HSE06-D3(BJ)//r2SCAN+rVV10 gives the reaction O-Mo(NtBu)2(NMe2)* + H2O → O-Mo(NtBu)(NHtBu)(NMe2)(OH)* (addition across a double bond; following O-H* + Mo(NtBu)2(NMe2)2 → O-Mo(NtBu)2(NMe2)* + HNMe2; the grafted Mo is bonded to one O of the surface) on OH-terminated α-cristobalite SiO2(101), 4.9 single SiOH/nm² (1.63 nm² supercell) (remark: not checked against measurements) a reactant adsorption energy (negative if bound) of -0.72 eV, an overall reaction energy, from the separated reactants to the product of -0.37 eV and a reaction energy at the most stable site found, from separated reactants to product of -0.55 eV.

rev-vdW-DF2 gives the reaction Al(EtCp)I2* → Al(EtCp)I* + I* on Al-terminated Ni2Al3(10-11) (remark: this method puts whole depositions too far uphill; an adsorbate's ring lies on the surface, and has nearly left its metal) an energy change of the surface reaction, each species adsorbed on its own of -0.22 eV.

RPBE gives In diffusion along the Cu(111)/N-terminated TiN(111) coincidence interface (4:3 surface unit cells, twist angle 30°, in-plane strain in TiN of -2.4% and -2.4%) (remark: the same calculation in r2SCAN missed its lab check; an idealized interface) a Q along [-101] (formation + migration) of 0.65 eV, a Q along [1-21] (formation + migration) of 0.65 eV, a minimum activation energy over directions, referenced to bulk diffusion of -0.82 eV and a segregation-corrected activation energy difference, Q_gb + E_seg − Q_bulk (easiest direction) of -0.98 eV.

r2SCAN+rVV10 gives the etch step (*Si)2SiCl2 + HCl(g) → (*Si)SiCl3 + *SiH (HCl breaking the Si-Si back bond; once the site has reacted with 1 Cl2) on Si0.5Ge0.5(100)-(2×1):Cl (one Cl per dimer atom) (silicon atom with starting bonds of 2.04 and 2.06 Å to chlorine and 2.33 and 2.33 Å to silicon, losing the 2.33 Å bond, 1.22 nm² simulation cell) (remark: includes the strain of a crowded layer; one random arrangement of the alloy) a Si-Cl distance at the transition state (a bond that the reaction forms) of 2.39 Å, a Si-H distance at the transition state (a bond that the reaction forms) of 1.92 Å, a chlorine–hydrogen separation in the transition state for the bond that breaks of 1.44 Å, a TS bond distance of the Si–Si bond cleaved in the reaction of 3.03 Å and a lower-bound value of the transition structure's imaginary frequency of 627 cm^-1.

r2SCAN+rVV10 predicts that the ligand transfer F* + BF2Cl → Cl* + BF3, which hands Cl to a top Li atom (originally bonded to 5 F) on (100) facet of LiF (1.18 nm² supercell) (remark: this method missed its lab check on barriers; a lower path may exist; the saddle may be that of another motion) has an activation energy from the adsorbed state of 1.81 eV, a transition state energy with respect to the separated reactants of 0.80 eV and a reverse barrier from the adsorbed products of 0.50 eV.

HSE06 gives a nearest-neighbor P_C–B_C pair in 4H-silicon carbide (4H polytype, charge +1, spin 1/2, on the quasi-cubic site of C and the quasi-cubic site of C, about C1 symmetry, nucleus: C with 4 Si at 1.88 to 1.90 Å, 3.07 Å from the atom with the most spin) an isotropic ¹³C hyperfine coupling constant of 18.5 MHz, a b(¹³C) (where A∥ = a + 2b) of 8.09 MHz, a spin density integrated over the atom's Voronoi cell of 0.075 electrons, an integrated s spin density inside the atomic PAW sphere of 0.004 electrons and an atomic p spin population ρ_p (PAW sphere) of 0.043 electrons.

optB88-vdW//rev-vdW-DF2 gives IrF6 on H-precovered Ir(211) (5.5 H/nm²) (supercell area of 1.09 nm²) (remark: the same calculation in rev-vdW-DF2 missed its lab check on clean surfaces) a surface binding energy of the adsorbate, E_b (negative if bound) of -2.27 eV.

r2SCAN with half a core hole gives an O atom (neighbours Ga at 1.81 Å (which has 4 O), Zn at 1.98 Å (4 O), In at 2.08 Å (5 O)) in amorphous In-Ga-Zn oxide (In:Ga:Zn = 1:4:1) (defect-free, quenched sample 4, 1 eV broadening, energy scale calibrated to ZnO's measured peak) (remark: not checked against measurements; a learned potential made the glass) an O K-edge absorption cross section at the 1st of 4 peaks of 0.80 Mb, a maximum cross-section σ_max of O K-edge absorption peak 2 of 4 of 0.85 Mb, a σ_peak (O K-edge XAS, peak 3 of 4) of 0.97 Mb and an O K-edge absorption cross section at the 4th of 4 peaks of 0.54 Mb.

DD-PBE0 gives O_i defect in amorphous In-Zn oxide, cation ratio In:Zn = 1:2 (at a site where it rests at charge 0 as a peroxide ion, with O bonded to Zn at 1.97 Å, Zn at 2.08 Å, and O bonded to In at 2.13 Å, In at 2.23 Å, Zn at 2.42 Å) (remark: a learned potential made the glass; not checked against measurements, and a related check on crystals missed; one site in one model; includes a lasting rearrangement of the glass) a transition level (0/2-) below E_c of 0.87 eV.

r2SCAN+rVV10 predicts that a C atom (bonded to 2 H and 2 C; one of 4 alike) of intact adsorbed HexSH on hydroxylated monoclinic ZrO2(-111), with 4.5 bridging OH per nm² (coverage 0.75 per nm²) (remark: at best metastable, as a reacted form is lower) has a C–H bond length of 1.10 Å, a length of the shortest carbon–carbon bond of 1.52 Å, a largest bonded C–C distance of 1.53 Å and a height above the topmost non-hydrogen atom of the adsorbate-free surface of 2.9 Å.

r2SCAN+rVV10 on r2SCAN geometries predicts that one impact of a neutral 25 eV Ar atom on amorphous Al2O3 with no surface termination (normal incidence (polar angle 0°), impact parameter 0.1 Å to the highest atom (O), 0.10 Å to top O and 1.49 Å to Al 0.5 Å below the top, slab temperature 0 K) (remark: not checked against measurements; one trajectory, not a mean; a learned potential made the glass) has a residual energy change ΔE (relaxed slab and departed species at rest minus unperturbed slab and free projectile) of 0.62 eV.

optB86b-vdW on r2SCAN geometries gives vacancy-mediated potassium diffusion in NbN (niobium mononitride) (space group P-6m2) (substitutional on the Nb site, paired with V_Nb) (remark: the same calculation in r2SCAN missed its lab check; a structure wasn't relaxed in its final electronic state) an activation energy of diffusion at a fixed vacancy concentration of 2.28 eV.

HISS + transition-state theory with r2SCAN prefactors gives a-InGaZnO (In:Ga:Zn = 1:2:1) with one O atom replaced by F (avg. over sites) (remark: a learned potential made the glass; not checked against measurements; a lower hop is often missed; one hop doesn't show how mobile it is) a log₁₀ of the minimum-barrier F site-to-site hop rate (per s), charge +1, at 100 °C of -12.9, a log₁₀ of the minimum-barrier F site-to-site hop rate (per s), charge +1, at 250 °C of -5.4 and a log₁₀ of the minimum-barrier F site-to-site hop rate (per s), charge +1, at 400 °C of -1.2.

r²SCAN gives the recoil ejection of Ga(OH) from the surface of GaN(0001) fully capped at the top Ga atoms by OH (three in four) and H2O (one in four) (center-of-mass impulse on Ga(OH) along the outward normal, with its Ga atom 2.34 Å below the highest atom and 3 Ga-N bonds to the substrate, cell area 1.05 nm², T = 0 K) (remark: not checked against measurements) a ΔE for removal of neutral Ga(OH) to infinity (all atoms frozen) of 7.24 eV.

r²SCAN gives vacancy-mediated potassium diffusion in TaN (tantalum mononitride) (space group P-6m2) (Ta-site species + V_Ta pair, chemical-potential range cut off by elemental precipitation or spontaneous vacancies, stability against other compounds not imposed) (remark: this method missed its lab check; a structure wasn't relaxed in its final electronic state; diffusion in real samples may be far faster) an activation energy for diffusion including vacancy formation in the tantalum-rich limit of 6.57 eV and an activation energy for diffusion including vacancy formation in the nitrogen-rich limit of 3.91 eV.

ωB97X-D3(BJ) predicts that the transition state of the gas-phase ligand exchange Ir(acac)(cod) + SiH(CH3)3 → IrH(cod) + Si(CH3)3(OC(CH3)(CHC(CH3)(O))) (singlet path, step 2 of 2; acac: acetylacetonate, cod: 1,5-cyclooctadiene) has an imaginary frequency ν‡ (absolute value) of 137 cm^-1, a length of the extra iridium-silicon bond connecting the two reaction partners of 2.86 Å, an order of the additional iridium-silicon bond between the two reacting species from Mayer analysis of 0.25 and a sum of Hirshfeld charges on the atoms of the first reactant of -0.02 e.

transition-state theory on PBEsol with r2SCAN+rVV10's prefactor predicts that a single Au adatom on the Ta(100) surface (remark: the same calculation in r2SCAN+rVV10 missed its lab check on barriers) has a hopping rate per path in the easiest direction at 25 °C of 23 s⁻¹, a hopping rate per path in the easiest direction at 100 °C of 3300 s⁻¹, a hopping rate per path in the easiest direction at 250 °C of 970000 s⁻¹ and a hopping rate per path in the easiest direction at 400 °C of 2.3e+07 s⁻¹.

RPBE on rescaled r2SCAN geometries predicts that a freestanding 1.36-nm-diameter nanowire oriented along the [100] direction of TiSi2 (titanium disilicide) (space group Cmcm) (Ti12Si24 per period, 36 atoms in total) (remark: functionals differ widely on its moments; its moments gain little, and may vanish with more k-points) has a density of states at the Fermi level of 0.688 states/(eV atom).

DD-RSH-CAM gives P on S's site in zinc-blende ZnS (space group F-43m) a minimum P–S interatomic distance in charge state +2 of 2.12 Å, an off-center distance of the P dopant, charge state +2 of 0.92 Å, a minimum P–S interatomic distance in charge state +1 of 2.20 Å, an off-center distance of the P dopant, charge state +1 of 0.61 Å, a minimum P–Zn interatomic distance in charge state 0 of 2.31 Å and an off-center distance of the P dopant, charge state 0 of 0.08 Å.

r2SCAN+rVV10//rev-vdW-DF2 gives SiH4* dissociation into SiH3* and H* on Si-terminated TaSi2(10-12) with 6.5 preadsorbed I atoms per nm² (supercell area of 1.53 nm²) (remark: the same calculation in rev-vdW-DF2 missed its lab check on clean surfaces' barriers; the barrier may be far too high, as the path may not begin at the reactant's lowest pose; the surface itself rearranges; the layer rearranges into a higher form than its reference, and a lower one may exist; the search may have missed a lower arrangement of the layer; getting through the layer probably has a higher barrier; it binds differently on the clean surface) a difference in gas-referenced transition-state energy between the covered and clean surfaces (covered − clean) of 1.65 eV.

optB88-vdW//rev-vdW-DF2 gives the reaction Rh(EtCp)(chd)(g) + 2 chd(g) → Rh(s) + 3 C6H6(g) + 7/2 C2H2(g) + 4 H2(g) (chd: 1,3-cyclohexadiene) (remark: this method missed its lab check, putting depositions too far uphill) a ΔE_el for the reaction of 7.61 eV, a Gibbs free energy of reaction at 200 °C and 1 bar partial pressure of each gas of 1.36 eV, a Gibbs free energy of reaction at 300 °C and 1 bar partial pressure of each gas of 0.30 eV and a Gibbs free energy of reaction at 400 °C and 1 bar partial pressure of each gas of -0.78 eV.

PBEsol ΔSCF on HSE06 geometries predicts that an O atom (bonded to 3 Al at 1.79 to 1.94 Å; 4.3 Å from the defect's centre; 4.4 Å into the amorphous Al2O3 from the other interface) at an O vacancy (charge +2; 3.3 Å into the amorphous Al2O3 from the interface) in a stack of amorphous Al2O3 on an amorphous In3GaZn2O8 substrate (remark: atoms' shifts narrowly missed their lab check; one small model of the interface; includes a wider rearrangement of the stack) has an O 1s BE shift vs. the same atom without the defect of 1.42 eV, a ΔE_B^initial(O 1s) vs. the same atom without the defect of 1.47 eV and a core-hole screening contribution to the O 1s shift with respect to the same atom in the absence of the defect of -0.05 eV.

PBEsol on HSE06 geometries predicts that Al_Si in zircon (ZrSiO4) (charge 0, spin 1/2, about Cs symmetry, nucleus: Si with 4 O at 1.62 to 1.64 Å, 3.98 Å from the atom with the most spin) (remark: a lower, rearranged state exists; the isotropic part lacks core polarization) has an isotropic hyperfine constant a(²⁹Si) of 0.66 MHz and a b(²⁹Si) (A∥ = a + 2b) of -0.13 MHz.

detailed balance with unit sticking on rev-vdW-DF2 predicts that CH3Cl adsorbed on η2-CuAl(001) terminated by Al and Cu (axes b < c < a) (remark: this method missed its lab check on binding energies) has a lg(k_des/s⁻¹) at T = 200 °C of 10.7, a lg(k_des/s⁻¹) at T = 300 °C of 11.3 and a lg(k_des/s⁻¹) at T = 400 °C of 11.7.